DFT results

Compound & Symmetry & System & Method & Computed band gap [eV] \\
\hline
TaTi2SnSe8 & P2/m & at 1 GPa & r2SCAN+D3(BJ) & 0.00 \\